{"compound": "unsupported (111) nanosheet comprising 3 cationic layers of orthorhombic Pca21-HfO2", "system": "c-axis polarization, per 45 Å² cell: 1 extra OH⁻ on the positive side, 1 extra H⁺ on the negative side", "method": "r2SCAN+rVV10", "remark": "not checked against measurements; sensitive to the arrangement of H", "E_vac(P+ face) − E_vac(P− face) [eV]": 0.39, "ionization energy shift with respect to the bare film (referenced to the bulk band edge, average of both faces) [eV]": -0.58}
{"compound": "gas-phase dissociative ionization e⁻ + BMeEt → BMe + C2H5⁺ + 2 e⁻", "method": "PBE0-D3(BJ)//ωB97X-D3(BJ)", "remark": "not checked against measurements", "thermodynamic threshold (T = 0 K) [eV]": 11.44}
{"compound": "breakdown of Al(CH3)Cl already adsorbed on rhodium (111) into AlCl* and CH3*", "method": "optB88-vdW//rev-vdW-DF2", "remark": "this method puts whole depositions too far uphill", "reaction energy at infinite separation of the adsorbed species [eV]": -0.02}
{"compound": "Si (elemental silicon)", "space_group": "Fd-3m, no. 227", "system": "Si interstitial at the 30° Shockley partial dislocation, Burgers vector 1/6⟨112⟩, line along ⟨110⟩, glide plane (111), core structure: glide set, with its core atoms paired along the line, one defect per 15.4 Å of line", "method": "r2SCAN", "remark": "this method missed its lab check", "dislocation binding energy for a Fermi level 0.14 eV above the valence band maximum, positive if attractive [eV]": 1.02, "dislocation binding energy for a Fermi level 0.73 eV above the valence band maximum, positive if attractive [eV]": 1.63}
{"compound": "Cu (copper)", "space_group": "Fm-3m, no. 225", "system": "pair of substitutional Ru and F atoms on the Cu sublattice, periodic simulation cell of 108 sites", "method": "r2SCAN", "remark": "not checked against measurements; only an order of magnitude, with no vibrational entropy", "base-10 logarithm of the mass-action constant for pair formation at 100 °C (dilute solution, concentrations per host atom)": 0.8, "base-10 logarithm of the mass-action constant for pair formation at 400 °C (dilute solution, concentrations per host atom)": 0.6}
{"compound": "a single Ir adatom at an A step (with a square microfacet) of Ru(0001)", "method": "PBEsol", "first-neighbour Ru distance at the step foot [Å]": 2.49, "q_Bader at the step foot [e]": -0.34, "absolute Hirshfeld spin magnetic moment at the base of the step [μB]": 0.00}
{"compound": "bare (100) face of TiN", "system": "reaction RuO4 → RuO3* + O* at a full inhibitor layer of 1,2,4-triazole (bound by triazole → C2H2N3* + ½ H2; 5.6 per nm²), 1.78 nm² supercell, gas pressure 10 Pa", "method": "transition-state theory on r2SCAN+rVV10", "remark": "not checked against measurements; from a constrained structure, not a true saddle; the top may be a constrained point on the way into the layer; with estimated vibrations", "log10 of the net rate per site in s⁻¹ at 150 °C, ignoring competing reactions": -6.7, "log10 of the net rate per site in s⁻¹ at 250 °C, ignoring competing reactions": -5.3, "log10 of the net rate per site in s⁻¹ at 350 °C, ignoring competing reactions": -4.3}
{"compound": "bare (001) β-Mo2N", "method": "RPBE ΔSCF on r2SCAN+rVV10 geometries", "remark": "its lab check passed, but had no case like this; its calibration, in a metal, may not carry over", "bulk Mo 3d5/2 core-level BE (interior component, zero at the Fermi level, one-line calibration to experiment) [eV]": 228.29}
{"compound": "hydroxylated monoclinic ZrO2(-111), with 4.5 bridging OH per nm²", "system": "O atom (in C5H6OZr; bonded to H and Zr, and to Zr of the surface) of the adsorbed product of the step (O)2Zr(C5H5)(NMe2)* + H2O → (O)2Zr(C5H5)(OH)* + HNMe2 (earlier: ZrCp(NMe2)3 binds at O-H and loses NMe2 as HNMe2, then the grafted group loses NMe2 as HNMe2 to another O-H), coverage 0.75 per nm²", "method": "HSE06 ΔSCF on r2SCAN+rVV10 geometries", "remark": "not checked against measurements; the product may have lower forms", "XPS chemical shift of O 1s vs. O bonded to 2 H in H2O(g) [eV]": -4.08}
{"compound": "NH2/NH-terminated β-Si3N4(0001) with 6.0 NH2 nm⁻² and 6.0 NH nm⁻²", "system": "Hf atom (in C3H12HfN3; bonded to 3 N, and to 2 N of the surface) of the adsorbed product of the step N-Hf(NH2)(NEtMe)2* + NH3 → N-Hf(NH2)2(NEtMe)* + HNEtMe (earlier: Hf(NEtMe)4 binds at N-H and loses NEtMe as HNEtMe, then NH3 replaces the grafted group's NEtMe with NH2, releasing HNEtMe), areal coverage of 0.67 per square nanometer", "method": "r2SCAN ΔSCF on r2SCAN+rVV10 geometries", "remark": "not checked against measurements; the product may have lower forms; less sure for a transition metal in a compound", "Hf 4f7/2 core-level shift (CLS) referenced to Hf coordinated by 4 N in the free Hf(NEtMe)4 molecule [eV]": -0.75, "initial-state part of the Hf 4f7/2 shift (relative to Hf bonded to 4 N in gaseous Hf(NEtMe)4) [eV]": -0.15, "final-state (screening) part of the Hf 4f7/2 shift (relative to Hf bonded to 4 N in gaseous Hf(NEtMe)4) [eV]": -0.60}
{"compound": "TiN(111), with a full layer of NH in the places of the next N versus amorphous SiO2 with 4.1 OH per nm²", "system": "initial uptake of HfCl4 with no inhibitor, precursor pressure of 10 Pa", "method": "transition-state theory on rev-vdW-DF2//r2SCAN+rVV10 (no better than guessing on published processes)", "remark": "this method missed its lab check on sticking probabilities; first steps on ideal surfaces, not a film's selectivity; one patch of a glass that a learned potential made; the slab has a lower form; this approach missed its lab check on selectivity", "log10 of the uptake rate on NH-covered TiN over that on SiO2 (150 °C)": 0.1, "log10 of the uptake rate on NH-covered TiN over that on SiO2 (250 °C)": 0.4, "log10 of the uptake rate on NH-covered TiN over that on SiO2 (350 °C)": 1}
{"compound": "gas-phase DEA channel C2F3 + e⁻ → CF2 + CF⁻", "system": "parent molecule: trifluorovinyl radical", "method": "PBE0-D3(BJ)//ωB97X-D3(BJ)", "remark": "not checked against measurements", "thermodynamic threshold (T = 0 K) [eV]": 2.59}